Calculated properties

N₆Ta₄Ti (No. 182)
functional: DFT (r2SCAN)
B0: 299 GPa

AgBaN (No. 131)
functional: r2SCAN+rVV10
B0: 69 GPa

Ca₃Na₅Pd (No. 189)
functional: DFT (r2SCAN)
B0: 13 GPa

N₄W₂Zr (No. 60)
functional: DFT (r2SCAN)
B0: 277 GPa

Al₂Ca₃Ge₂O₁₂Sr (No. 6)
functional: r2SCAN+rVV10
B0: 189 GPa

Sc4N3 (C2/m)
functional: DFT (r2SCAN)
B0: 158 GPa

Bi₂NbZr (No. 99)
functional: r2SCAN+D4
B0: 43 GPa

As₂S₃ (No. 31)
functional: r2SCAN+rVV10
B0: 18 GPa
measured: As2S3 (amorphous): bulk modulus 13 GPa